1. WAl12 (space group Im-3), Si substituting for W, 1 in 4: r2SCAN+SOC density of states within about 0.4 eV of the Fermi level 0.309 states/eV per atom
2. Cu5Sc (space group F-43m), neutral vacant scandium site (VSc), 48-atom simulation cell, Cu-rich chemical potentials: r2SCAN+D3(BJ)-ATM (remark: doubtful) formation energy 2.60 eV
3. CuNi2Zr (space group I4/mmm): EAM (force field) bulk modulus 124 GPa
4. La3Ag2Zn, (110) film, about 11 Å thick ({110} on the underlying cubic axes), with Y for the outermost La: PBEsol+D3(BJ)-ATM density of states within about 0.2 eV of the Fermi level 1.082 states/eV per atom
5. Sc5Pd4Al (space group P4/mmm): HSE06 calculated band gap 0.00 eV
6. ordered Ga0.75Al0.25N (space group Pmm2), nitrogen-site oxygen (ON) (next to 1 Al and 3 Ga), 1-in-16 replacement: MACE-MPA-0+D3(BJ) (machine-learned potential) substitution energy -2.03 eV
7. CuAgSrSi2 (space group I-4m2): PBEsol density of states within about 0.4 eV of the Fermi level 0.319 states/eV per atom
8. CdHgS2 (space group R3m), Zn substituting for Hg, 1 in 7: r2SCAN calculated widest gap near the Fermi level 0.674 eV, calculated gap between filled and empty levels 0.674 eV
9. In2KF7 (space group Cmmm): PBEsol (remark: doubtful) hole mass (harmonic mean over directions) 3.284 m_e
10. AlCuRhHf (space group F-43m), hafnium-site zirconium (ZrHf), 1-in-8 replacement: SG4 substitution energy 0.07 eV
11. Zn7S6Te (space group R3m), neutral Te-on-Zn antisite (site 2 of 7), 42-atom cell: r2SCAN net spin moment of the cell 0.000 μB, largest spin moment on one atom 0.000 μB
12. AgAl3 (space group P4/nmm), (110) surface, 10.2 Å film: mBEEF (remark: doubtful: it includes the strain energy of another functional's geometry) surface energy 1.01 J/m²
13. Ag2BaGe2, (100) film, thickness ≈ 9 Å, Cd substituted for the outermost Ag: LDA calculated band gap 0.00 eV
14. (100)-oriented Ti5Te surface (space group Cmmm), film 4.0 angstroms in thickness: HSE03 (remark: doubtful: it includes the strain energy of another functional's geometry) surface energy 1.56 J/m²
15. (100)-oriented NiCu2AsS4 surface (space group I-42m), film 5.2 angstroms in thickness: r2SCAN calculated band gap 0.00 eV
16. W3V2Nb2 (space group Cm): PBEsol calculated band gap 0.00 eV